- rhombohedral SiP (R-3m), at 3 gigapascals: PBEsol+D3(BJ) lowest optical phonon at the zone centre (negative if imaginary) 99.55 cm⁻¹
- kesterite-type SnZnCu2Se4, +3% [110]/[001] shear strain: r²SCAN+D3(BJ) energy relative to the unstrained cell 2.415 meV/atom, shear stress 1.135 GPa
- Rb2VI3F (Immm), on the lattice of K2VI3F: HSE (remark: without LO-TO splitting) highest zone-center phonon 322 cm-1
- cubic GaAuYHg (F-43m): rSCAN volume 20.7 Å³/atom
- AuIn3As2Te2 (P-4m2), at 8 GPa: PBEsol+D4 lowest optical phonon at the zone centre (negative if imaginary) -29.69 cm⁻¹
- trigonal ordered LaInSi0.5Ge1.5 (P3m1): r²SCAN volume 24.7 Å³/atom
- GeSi10C (P3m1): GFN1-xTB (tight binding) volume 20.3 Å³/atom
- trigonal Pt2ZrO6 (P-31m): r²SCAN electron effective mass 0.79 m_e
- tetragonal B2PAs (P-4m2), (100) biaxial strain, ε_∥ = +1.5%, ε_⊥ = 0: r²SCAN lowest optical phonon at the zone centre (negative if imaginary) 259.9 cm⁻¹
- rhombohedral Al3Ga4PAs6 (R3m): GGA-PBEsol calculated smallest direct gap 0.876 eV
- Rb2Mg2AsBi (P4mm): DFT-LDA hole mass (harmonic mean over directions) 0.439 m_e
- Hg7Se6Te (R3m): AM05 calculated band gap 0.00 eV
- tetragonal InHg2AgS4 (I-42m), uniaxially strained by +1% along [001]: GGA-PBEsol (remark: without LO-TO splitting) highest zone-center phonon 297 cm-1
- hexagonal ordered Hf0.5Ti0.5As0.5P0.5 (P-6m2): MACE-MPA-0 (machine-learned potential) formation energy -1.14 eV/atom
- cubic AlWTaTi (F-43m): PET-OMAD-S (machine-learned potential) bulk modulus 175 GPa
- orthorhombic InLiSSe (I2_12_12_1), uniaxially strained by -1.5% along [100]: GGA-PBEsol calculated smallest direct gap 1.853 eV
- trigonal SnHf2S2Se4 (P3m1), (0001) biaxial strain, ε_∥ = +3%, ε_⊥ = 0: PET-OMAD-S+D3(BJ) (machine-learned potential) energy relative to the unstrained cell 18.01 meV/atom, mean in-plane stress, positive in tension 4.102 GPa
- rhombohedral VTaMo2C4 (R-3m): SG4 density of states within about 0.2 eV of the Fermi level 0.518 states/eV per atom
- orthorhombic PdV5 (Cmmm), uniaxially strained by -2.25% along [001]: MEAM (force field) (remark: doubtful: it relaxed to a cell whose proportions differ from the given one's by over 8%) lowest optical phonon at the zone centre (negative if imaginary) 139.2 cm⁻¹
- trigonal ordered In0.5Ga1.5NAs (P3m1): PET-OMat-S (machine-learned potential) elastic constant C44 25.45 GPa, Poisson's ratio (Hill average) 0.362, Vickers hardness (empirical estimate) 3.371 GPa, longitudinal speed of sound in a polycrystal 4.262 km/s, transverse speed of sound in a polycrystal 1.983 km/s, elastic Debye temperature 252.1 K
- rhombohedral GaAl2B6 (R-3m): r²SCAN volume 8.8 Å³/atom
- monoclinic AuTlI2 (C2/m): GGA-PBEsol calculated smallest direct gap 1.862 eV
- cubic Hf3MgN (Pm-3m): PET-OMAD-S (machine-learned potential) (remark: without LO-TO splitting) highest zone-center phonon 560 cm-1
- tetragonal RuAsO4 (I4_1md): GGA-PBEsol elastic constant C33 493.3 GPa, elastic constant C44 117.5 GPa, Poisson's ratio (Hill average) 0.279, longitudinal speed of sound in a polycrystal 7.290 km/s, transverse speed of sound in a polycrystal 4.036 km/s, elastic Debye temperature 617.7 K